crystal, symmetry, system, functional, remark, result
Br₂ClF₄IRb₄, Amm2, -, DFT-LDA, -, E_form -2.19 eV per atom
N₄NbV₂Zr, P4/mmm, -, DFT (PBEsol), not the ground state, incompressibility 280 GPa
rocksalt ScSe, -, -, HSE12s, without LO-TO splitting, maximum zone-center phonon frequency (no LO-TO splitting) 250 1/cm
In₄SSe₃, R3m, -, HSE06+D3(BJ), -, lowest zone-center optical phonon frequency (negative if imaginary) 22.91 1/cm
AlAs₃GaIn₂Sb, Cm, -, r²SCAN+SOC, -, volume 27.1 Å³ per atom
Zn2CdHgS3Se, Pm, +1.2% biaxial strain in the (001) plane, DFT (PBEsol), -, "E(ε) − E(0) 1.996 meV/atom; average in-plane normal stress (+ tensile, − compressive) 1.172 GPa"
GaGeLaZn₂, Imm2, -, r2SCAN meta-GGA, -, E_form -0.53 eV per atom
GeTiV, P4/nmm, sheared by +1.2% between the [001] and [110] axes, DFT (PBEsol), -, density of electronic states g(E) within roughly 0.2 eV on either side of the Fermi level 0.540 states/eV per atom; isotropically averaged Drude plasma energy 3.790 eV; direction-averaged ρλ 13.55 10⁻¹⁶ Ω m²; E(ε) − E(0) 0.605 meV/atom; stress in shear 1.098 GPa
As₇Mg₄Sb, P1, -, MS2, -, volume 27.8 Å³ per atom
InY₃Zn₂, P4/mmm, -, GAM, -, volume 24.8 Å³ per atom
Hf₃PtRu₂, P4/mmm, constrained to the Hf₃Ru₂Ni lattice, r2SCAN meta-GGA, without LO-TO splitting, maximum zone-center phonon frequency (no LO-TO splitting) 213 1/cm
rhombohedral GeSe, -, -, DFT (PBEsol), -, arithmetic mean of the Voigt and Reuss shear moduli 34.67 GPa; modulus of elasticity (Hill average) 83.86 GPa; second-order elastic constant C11 117.5 GPa; second-order elastic constant C12 24.43 GPa; second-order elastic constant C13 29.25 GPa; second-order elastic constant C33 55.62 GPa
Ca₄MgPd₄Zn, C2/m, -, HSEsol+SOC, -, volume 21.6 Å³ per atom
Al₂GaN₆Y₃, P3m1, -, DFT (PBEsol), -, theoretical lowest direct bandgap 2.142 eV
Ag₂GeMoN₄, I4̄, -, DFT (PBEsol), -, second-order elastic constant C33 184.5 GPa; second-order elastic constant C44 32.47 GPa; VRH Poisson's ratio 0.388; longitudinal acoustic velocity (polycrystalline average) 5.175 km s⁻¹; transverse sound velocity vt of the polycrystalline aggregate 2.213 km s⁻¹; elastic Debye temperature θD 314.1 K
S₃Se₂TeZn₆, P3m1, "(0001) in-plane biaxial strain of +1.5%, no out-of-plane cell relaxation", r2SCAN meta-GGA, -, theoretical lowest direct bandgap 0.816 eV